Calculated properties

At the DFT-PBE level, orthorhombic HfWO5 [Pmn2_1, orthorhombic] (uniaxial [001] strain of -0.5%) shows an average electron effective mass of 0.78 m_0. According to DFT-PBEsol, Nb3Co3SnGeSi2 [Pm] has a heat of formation of -0.3 eV atom⁻¹.